* YPd2As2 (P-3m1): r²SCAN density 7.646 g/cm³, mean distance to the nearest neighbour 2.577 Å, lattice constant a 4.171 Å, lattice constant c 6.510 Å, mean distance from the Pd site to its 4 nearest neighbours 2.504 Å
* Co2Ge2STe3 (R3m): PBEsol+DMFT calculated band gap 0.0 eV
* CaHgAs (P-1, #2): r²SCAN+rVV10+SOC volume 25 Å³/atom
* cesium peroxide (CsO) (Cmce, #64), under uniaxial strain of +1.5% in the [010] direction: GAM lowest optical phonon at the zone centre (negative if imaginary) 30.01 cm⁻¹, mean electronic relative permittivity 3.224, long-wavelength refractive index (mean over directions) 1.796
* RbAu3Se2 (P-3m1, #164): HSE calculated smallest direct gap 2.880 eV
* Nb4Co3Ir (I4/mmm, #139), under uniaxial strain of -3% in the [110] direction: LDA density of states within about 0.2 eV of the Fermi level 0.919 states/eV per atom, energy relative to the unstrained cell 3.338 meV/atom, uniaxial stress, positive in tension -2.364 GPa
* MgZrTiO5 (Cmc21), at 4 GPa: r²SCAN lattice constant a 3.847 Å, lattice constant b 9.991 Å, lattice constant c 10.09 Å, density 4.170 g/cm³, mean distance to the nearest neighbour 1.934 Å, shortest distance from Ti to its first shell of neighbours 1.801 Å
* ScBiSe3 (P2_1/m, #11): HSE (remark: without LO-TO splitting) top optical phonon 283 cm-1
* GaAlBNAs2 (Cm, #8): HSE density of states within about 0.4 eV of the Fermi level 0.031 states/eV per atom
* Ru2Si (P-62m, #189), at the lattice parameters of Pd2Si: GGA-PBEsol density of states within about 0.2 eV of the Fermi level 1.254 states/eV per atom, spin polarisation near the Fermi level -13.35 %, largest spin moment on one atom 0.255 μB
* Ti6PtGa (Pm-3): HSE density of states within about 0.2 eV of the Fermi level 0.620 states/eV per atom
* BaSr2Tl3S3Cl3 (Cm, #8), under biaxial strain of +1% in the (001) plane: r²SCAN lowest optical phonon at the zone centre (negative if imaginary) 40.94 cm⁻¹, mean electronic relative permittivity 4.128, long-wavelength refractive index (mean over directions) 2.032